Simulation summary

With AM05, we obtain for BaPdSi3 (I4mm) an electronic density of states near the Fermi level (within about 0.2 eV) of 0.365 states/eV per atom.

Calculations on InB4N5 (Imm2) (under 1.5 GPa pressure) with hybrid DFT (HSE06) yield a calculated E_g (direct) of 3.539 eV.

With r²SCAN+D3(BJ), we obtain for CsZnSbBr4Cl2 (C2) a directionally averaged hole effective mass (harmonic mean) of 5.176 m_0, a highest Γ-point phonon frequency of the simulation cell of 234.7 cm^-1 and a CsZnSbCl6–CsZnSbBr6 mixing energy (P312 endmembers as reference) of -2.537 meV per atom.

With DFT (PBEsol), we obtain for WCoPt (Imm2) a calculated bandgap energy of 0.00 eV.